DFT results

According to DFT-r2SCAN, tetragonal Ta2FePd [P4/mmm] has a modulus of the Fe atomic spin moment with SO coupling of 1.60 μB and a net spin magnetic moment including spin–orbit interaction of 1.27 μB per formula unit. According to r2SCAN+rVV10, orthorhombic RbMnAuTe2 [Cmme] has a modulus of the Mn atomic spin moment with SO coupling of 4.26 μB. At the DFT-r2SCAN level, monoclinic Ra2NpO2(PO4)2 [C2/m] shows a modulus of the Np atomic spin moment with SO coupling of 0.75 μB and a net spin magnetic moment including spin–orbit interaction of 0.94 μB per formula unit. According to DFT-r2SCAN, Rb2Na2CmO4 [C2/m] has a Cm-site μ_spin magnitude (incl. SO coupling) of 5.36 μB. At the DFT-r2SCAN level, hexagonal Ti2Fe3Sn [P6_3/mmc] shows a modulus of the Ti atomic spin moment with SO coupling of 1.13 μB, a modulus of the Fe atomic spin moment with SO coupling of 2.48 μB and a net spin magnetic moment including spin–orbit interaction of 4.25 μB per formula unit. At the DFT-r2SCAN level, D019 WCo3 [P6_3/mmc] shows a modulus of the Co atomic spin moment with SO coupling of 1.12 μB. At the r2SCAN+U level, monoclinic SrCuPuO5 [C2/c] shows a modulus of the Cu atomic spin moment with SO coupling of 0.52 μB and a modulus of the Pu atomic spin moment with SO coupling of 1.81 μB. At the DFT-r2SCAN level, U2Co21B6 [Fm-3m] shows a modulus of the U atomic spin moment with SO coupling of 0.84 μB and a net spin magnetic moment including spin–orbit interaction of 23.47 μB per formula unit. According to DFT-r2SCAN, monoclinic CsNpV2O8 [C2/m] has a modulus of the Np atomic spin moment with SO coupling of 1.64 μB and a net spin magnetic moment including spin–orbit interaction of 1.87 μB per formula unit. At the DFT-r2SCAN level, orthorhombic TlCuPdF5 [Imma] shows a modulus of the Cu atomic spin moment with SO coupling of 0.75 μB. At the DFT-r2SCAN level, tetragonal ScTaCo2 [P4/mmm] shows a modulus of the Sc atomic spin moment with SO coupling of 0.20 μB, a modulus of the Co atomic spin moment with SO coupling of 1.40 μB and a net spin magnetic moment including spin–orbit interaction of 2.03 μB per formula unit. At the DFT-r2SCAN level, hexagonal ZrMn6Ga2Sn4 [P6/mmm] shows a modulus of the Mn atomic spin moment with SO coupling of 3.65 μB. According to r2SCAN+rVV10, rhombohedral Cs3Pu3SnS8 [R-3m] has a modulus of the Pu atomic spin moment with SO coupling of 4.42 μB and a net spin magnetic moment including spin–orbit interaction of 13.99 μB per formula unit. At the DFT-r2SCAN level, tetragonal CuPtO4 [I4_1md] shows a modulus of the Cu atomic spin moment with SO coupling of 0.82 μB, a modulus of the Pt atomic spin moment with SO coupling of 0.26 μB and a net spin magnetic moment including spin–orbit interaction of 0.88 μB per formula unit. At the DFT-r2SCAN level, Mn2RuIr6 [P-1] shows a modulus of the Mn atomic spin moment with SO coupling of 3.41 μB. According to DFT-r2SCAN, monoclinic Cu2InIrO6 [C2/c] has a modulus of the Cu atomic spin moment with SO coupling of 0.40 μB. At the r2SCAN+U level, monoclinic VSb3(PO4)4 [Pm] shows a modulus of the V atomic spin moment with SO coupling of 1.50 μB and a net spin magnetic moment including spin–orbit interaction of 2.00 μB per formula unit. According to r2SCAN+U, rhombohedral BiCrO3 [R3m] has a modulus of the Cr atomic spin moment with SO coupling of 2.37 μB. According to DFT-r2SCAN, orthorhombic KRhPu2S4 [Cmcm] has a modulus of the Rh atomic spin moment with SO coupling of 0.44 μB and a modulus of the Pu atomic spin moment with SO coupling of 4.36 μB. According to r2SCAN+rVV10, Tl2PuS3 [P21/m] has a modulus of the Pu atomic spin moment with SO coupling of 3.82 μB. According to r2SCAN+U, tetragonal MnPa2MoO8 [I-4m2] has a modulus of the Mn atomic spin moment with SO coupling of 4.38 μB, a modulus of the Mo atomic spin moment with SO coupling of 1.31 μB and a net spin magnetic moment including spin–orbit interaction of 3.00 μB per formula unit. According to DFT-r2SCAN, orthorhombic CsMgPuF6 [Imma] has a modulus of the Pu atomic spin moment with SO coupling of 4.26 μB and a net spin magnetic moment including spin–orbit interaction of 4.86 μB per formula unit. According to r2SCAN+U+rVV10, LiTlFeCl5 [C2/c] has a modulus of the Fe atomic spin moment with SO coupling of 3.89 μB. At the r2SCAN+rVV10 level, orthorhombic CmPoCl [Pnma] shows a Cm-site μ_spin magnitude (incl. SO coupling) of 6.63 μB. According to r2SCAN+U+rVV10, KPbCoBr5 [C2/c] has a modulus of the Co atomic spin moment with SO coupling of 2.61 μB. At the r2SCAN+rVV10 level, rhombohedral K3AgU3S8 [R-3m] shows a modulus of the U atomic spin moment with SO coupling of 1.78 μB and a net spin magnetic moment including spin–orbit interaction of 5.67 μB per formula unit. According to r2SCAN+U, orthorhombic MnWO3Cl2 [Cmcm] has a modulus of the Mn atomic spin moment with SO coupling of 4.17 μB. At the r2SCAN+U level, orthorhombic U(PO4)F [Pnma] shows a modulus of the U atomic spin moment with SO coupling of 1.59 μB. According to DFT-r2SCAN, Mn4AlSnC2 [P-6m2] has a modulus of the C atomic spin moment with SO coupling of 0.29 μB. According to r2SCAN+rVV10, rhombohedral LiAc2USe6 [R3] has a modulus of the U atomic spin moment with SO coupling of 1.18 μB. At the r2SCAN+rVV10 level, Cs2PaCl6 [Fm-3m] shows a modulus of the Pa atomic spin moment with SO coupling of 0.85 μB and a net spin magnetic moment including spin–orbit interaction of 0.94 μB per formula unit. According to DFT-r2SCAN, CaCrIrO6 [P-31c] has a modulus of the Cr atomic spin moment with SO coupling of 1.57 μB and a modulus of the Ir atomic spin moment with SO coupling of 0.81 μB.